HLE17 gives neutral H_{i} in ScGe2TaO8 [I-4m2] (24-atom supercell) a net spin magnetisation per cell of 1 μB.
r2SCAN+D3(BJ) predicts that neutral V_{Sc} (site 2 of 4) in Sc4In3AlN8 [R3m] (48-atom supercell) (remark: doubtful: the moment doesn't fit the electron count, so bands are partly filled on this k-mesh) has a net spin magnetisation per cell of 1.88 μB and a largest local spin magnetic moment μ_spin of 0.445 μB.
rVV10 predicts that Se substituting for I (site 2 of 4) in MoI3 [Pmmn] (1 in 24) has a net spin magnetisation per cell of 1 μB.
EV93 predicts that Si_{Ga} in NaGaTe2 [I-42d] (1/8 substitution) has a net spin magnetisation per cell of 0.995 μB and a largest local spin magnetic moment μ_spin of 0.157 μB.
DFT-r2SCAN predicts that Pb_{In} in Mg2AgInTe4 [I-42m] (1/5 substitution) has a net spin magnetisation per cell of 1 μB and a largest local spin magnetic moment μ_spin of 0.127 μB.
DFT-r2SCAN predicts that Bi_{Cd} in K2CaCdSb2 [P-4m2] (1/4 substitution) (remark: doubtful: the moment doesn't fit the electron count, so bands are partly filled on this k-mesh) has a net spin magnetisation per cell of 0.704 μB and a largest local spin magnetic moment μ_spin of 0.227 μB.
DFT-r2SCAN predicts that N_{O} (site 7 of 7) in CsHS2O7 [P-1] (1/28 substitution) has a net spin magnetisation per cell of 1 μB and a largest local spin magnetic moment μ_spin of 0.536 μB.
r2SCAN+rVV10 gives Te substituting for Ag in AgBC4N4 [P-43m] (1 in 4) a net spin magnetisation per cell of 1 μB and a largest local spin magnetic moment μ_spin of 0.275 μB.